First-principles data

- CrRh2 (Cmcm), (001) surface, 10.5 Å film: MACE-MPA-0 (machine-learned potential) surface energy σ 1.99 J m⁻²